[DFT (r2SCAN)] Li2LaGa2 in I4/mmm, #139: net spin moment = 0.00 μB/atom
[DFT (r2SCAN)] EuRh2Ge2 in I4/mmm: net spin moment = 1.40 μB/atom